When gaseous RuH2Cl (name: chlorodihydridoruthenium) is calculated with ωB97M-V//ωB97X-D3(BJ) (remark: not checked against measurements; a species has a lower, rearranged form), the vertical ionization potential is 8.86 eV, the EA (vertical) is 1.45 eV and the adiabatic electron affinity is 2.38 eV.
We ran CCSD(T)//ωB97X-D3(BJ) on gaseous SiH2 (name: silylene) and found that its vertical ionization potential is 9.52 eV, its adiabatic ionisation energy is 9.10 eV and its adiabatic electron affinity is 1.07 eV.
We ran r2SCAN-D4//ωB97X-D3(BJ) on gaseous Ir(allyl)(CO)3 (name: (allyl)tricarbonyliridium) (remark: not checked against measurements) and found that its vertical ionization potential is 8.21 eV, its adiabatic ionisation energy is 7.69 eV, its adiabatic electron affinity (AEA) for forming the rearranged anion is 0.93 eV and its vertical detachment energy of the rearranged anion is 1.67 eV.
We ran B2GP-PLYP-D3(BJ)//ωB97X-D3(BJ) on gaseous Mo(EtCp)2 (name: bis(ethylcyclopentadienyl)molybdenum) and found that its vertical ionization potential is 5.82 eV.
When gaseous iPrCpH (name: 1-isopropylcyclopentadiene) is calculated with r2SCAN-D4//ωB97X-D3(BJ) (remark: this method's mean absolute error is over its lab check's limit), the vertical ionization potential is 7.81 eV.
We ran r2SCAN-D4//ωB97X-D3(BJ) on gaseous TeCl(SMe) (name: chloro(methanethiolato)tellurium) (remark: not checked against measurements) and found that its vertical ionization potential is 8.36 eV, its adiabatic ionisation energy is 8.14 eV, its EA (vertical) is 0.61 eV, its adiabatic electron affinity is 1.96 eV and its vertical electron detachment energy of the anion is 3.03 eV.
We ran PBE0-D3(BJ)//ωB97X-D3(BJ) on gaseous CF2=C=CF2 (name: tetrafluoroallene) and found that its vertical ionization potential is 10.86 eV and its adiabatic ionisation energy is 9.92 eV.
When gaseous Al(NCO) (name: (isocyanato)aluminium) is calculated with ωB97M-V//ωB97X-D3(BJ) (remark: not checked against measurements), the vertical ionization potential is 9.41 eV and the adiabatic ionisation energy is 9.19 eV.
We ran CCSD(T)//ωB97X-D3(BJ) on gaseous TaHCl4 (name: tetrachlorohydridotantalum) (remark: not checked against measurements) and found that its vertical ionization potential is 10.81 eV, its adiabatic ionisation energy is 9.62 eV, its EA (vertical) is 1.76 eV, its adiabatic electron affinity is 2.18 eV and its vertical electron detachment energy of the anion is 2.59 eV.
We ran B2GP-PLYP-D3(BJ)//ωB97X-D3(BJ) on gaseous SnH(CF3) (name: hydrido(trifluoromethyl)tin) (remark: not checked against measurements) and found that its vertical ionization potential is 9.52 eV, its adiabatic ionisation energy is 9.01 eV, its EA (vertical) is 1.59 eV, its adiabatic electron affinity is 1.70 eV and its vertical electron detachment energy of the anion is 1.75 eV.
When gaseous Ru(dmae) (name: (2-dimethylaminoethoxo)ruthenium) is calculated with B2GP-PLYP-D3(BJ)//ωB97X-D3(BJ) (remark: not checked against measurements; a ground state's spin is unsure; spin-contaminated), the vertical ionization potential is 5.68 eV, the adiabatic ionisation energy is 5.61 eV and the adiabatic electron affinity is 0.50 eV.
We ran B2GP-PLYP-D3(BJ)//ωB97X-D3(BJ) on gaseous ZnEt(tBu) (name: (tert-butyl)(ethyl)zinc) and found that its vertical ionization potential is 8.09 eV.
When gaseous Co(PF3)3 (name: tris(trifluorophosphine)cobalt) is calculated with B2GP-PLYP-D3(BJ)//ωB97X-D3(BJ) (remark: not checked against measurements; spin-contaminated), the vertical ionization potential is 8.82 eV and the adiabatic ionisation energy is 7.77 eV.
We ran r2SCAN-D4//ωB97X-D3(BJ) on gaseous GeH2Et (name: ethyldihydridogermanium) (remark: not checked against measurements) and found that its vertical ionization potential is 8.07 eV, its adiabatic ionisation energy is 7.31 eV, its EA (vertical) is 0.75 eV, its adiabatic electron affinity is 1.41 eV and its vertical electron detachment energy of the anion is 1.86 eV.
When gaseous SiBr3I (name: tribromoiodosilane) is calculated with r2SCAN-D4//ωB97X-D3(BJ) (remark: this method's mean absolute error is over its lab check's limit), the vertical ionization potential is 9.50 eV.
We ran CCSD(T)//ωB97X-D3(BJ) on gaseous CF3OCF3 (name: bis(trifluoromethyl) ether) and found that its vertical ionization potential is 14.34 eV and its adiabatic ionisation energy is 13.08 eV.